Calculated properties

formula & symmetry & system & functional & remark & result \\
\hline
Ti5In2Sn & I4/mmm & - & OFR2 & - & electronic DOS in a window of about ±0.2 eV centered on the Fermi energy 1.011 states/eV per atom \\
LiTiHf2O6 & I4/m & - & DFT-LDA & - & computed band gap 0.00 eV \\
HfSSe & P63mc & +0.75% uniaxial strain along [1-100] & DFT-LDA & - & cell volume per atom 22.5 Å³/atom \\
Ta4CoNi & F222, orthorhombic & - & r²SCAN & - & mass per unit volume 15.12 g/cm3; average nearest-neighbour interatomic distance 2.559 Å \\
Sc2Nb2Fe2SiGe3 & Cm, monoclinic & (100) plane strained biaxially by -0.75% & PET-MAD-S 1.6 (machine-learned potential) & - & E_strained − E_unstrained 1.316 meV per atom; average in-plane normal stress (+ tensile, − compressive) -1.801 GPa \\
CoCu & P-3m1, trigonal & - & r²SCAN & - & electronic DOS in a window of about ±0.4 eV centered on the Fermi energy 0.718 states/eV per atom; spin polarisation in the vicinity of the Fermi level -59.97 %; c11 208.7 GPa; c12 200.0 GPa; c13 75.97 GPa; c33 355.6 GPa \\
HgGeH6 & Fm-3m, cubic & - & SevenNet-l3i5 (machine-learned potential) & - & formation enthalpy 0.32 eV atom⁻¹ \\
Pb4SnSe3Te2 & R3m, rhombohedral & - & DFT-LDA & doubtful: the gap is so narrow that the bands may be inverted & average electron effective mass 0.11 m_0 \\
Be4Mg2SeTe5 & Cm, monoclinic & - & BEEF-vdW & doubtful & average electron effective mass 0.41 m_0 \\
Rb2K2Zn2SiGe & Cm & Cm order with 67% unlike pairs & HLE16 & - & computed band gap 0.90 eV \\
hafnium disulfide & - & atomically thin sheet & rSCAN & - & ionization energy 6.78 eV \\
PdAuAl2 & P-3m1, trigonal & - & GGA-PBEsol & - & formation enthalpy -0.51 eV atom⁻¹ \\
Ti2Nb2C3 & C2/m, monoclinic & in the unit cell of W2Nb2C3 & GAM & - & electronic DOS in a window of about ±0.2 eV centered on the Fermi energy 0.390 states/eV per atom \\
HfZrSi2C4 & P3m1, trigonal & - & HSE & - & computed lowest direct bandgap 1.504 eV; median optical excitation energy 4.782 eV \\
BaRhBiO6 & P-31m, trigonal & - & BEEF-vdW & doubtful: it includes the strain energy of another functional's geometry & formation enthalpy -1.32 eV atom⁻¹ \\
LiSc2OsO6 & P21/c, monoclinic & - & evGW0@r2SCAN & - & computed band gap 2.19 eV \\